Within r²SCAN+rVV10, the (01-15) surface of Ti3N2 (space group R-3c) is found to have a γ_surf of 2.9 J m-2.
Within r2SCAN meta-GGA, the (111) face of Nb₃Sb₂Te₅ (space group I4̄3m) (remark: may be polar) is found to have a γ_surf of 0.9 J m-2.
Within r²SCAN+rVV10, the (0001) face of LiTi₃S₆ (space group P3̄m1) is found to have a γ_surf of 0.2 J m-2.
The (11-22) surface of Sc5Ru3 (space group P63/mcm) was studied in r2SCAN meta-GGA, where its γ_surf equals 1.4 J m-2.
The (015) surface of LiSr2Zn (space group Amm2) was studied in r2SCAN meta-GGA, where its γ_surf equals 0.4 J m-2.
The (113) face of RbPrTe₄ (space group P4/nbm) was studied in r2SCAN meta-GGA, where its γ_surf equals 0.4 J m-2.
The (010) face of Sm₃Co₂Ge₃ (space group Cmcm) (non-spin-polarized) was studied in DFT (PBEsol), where its γ_surf equals 0.9 J m-2.
The (100) face of CsCl-type LiPd (space group Pm3̄m) was studied in DFT (PBEsol), where its γ_surf equals 1.3 J m-2.
The (211) face of CuHgSe₂ (space group I4̄2d) was studied in r2SCAN meta-GGA, where its γ_surf equals 0.3 J m-2.
The (201̄) face of RhGaGe (space group P2₁/m) was studied in r2SCAN meta-GGA (remark: perhaps lowered by a distortion), where its γ_surf equals 0.9 J m-2.
The (101̄2) face of Ca₆MnN₅ (space group P6₃/mcm) was studied in r2SCAN meta-GGA, where its γ_surf equals 0.9 J m-2.
The (311̄) face of V₂Cr₂C₃ (space group C2/m) was studied in r2SCAN meta-GGA, where its γ_surf equals 1.7 J m-2.
The (101) face of Zr₂Si (space group I4/mcm) was studied in DFT (PBEsol), where its γ_surf equals 2.2 J m-2.
Within r2SCAN meta-GGA, the (110) face of Fe₄Co (space group I4/mmm) is found to have a γ_surf of 2.6 J m-2.
Within r²SCAN+U, the (111̄) face of Sr₁₆Ni₁₅PdO₄₈ (space group Cm) (non-spin-polarized) (remark: may be polar) is found to have a γ_surf of 1.2 J m-2.
Within r2SCAN meta-GGA, the (001) surface of Zn3(AsO4)2 (space group P21/c) is found to have a γ_surf of 0.6 J m-2.